DFT results

formula & case & theory & remark & product-state energy with the free molecule plus empty glass as the zero of energy (negative = more stable) [eV] \\
\hline
OSG (SiCOH) with one methyl group per Si atom (modeled as Si$_{22}$C$_{22}$O$_{33}$H$_{66}$) & reaction Si-O + CH3OH → Si-OCH3 + H-O of one molecule with one Si-O bond, attack on Si bonded to 4 O, cleaving one 1.63 Å bond to O that bridges 2 Si at 128°, site chosen for low product energy & r2SCAN+rVV10 & this method missed its lab check on reaction energies; the glass is a bond-switching model & -0.46 \\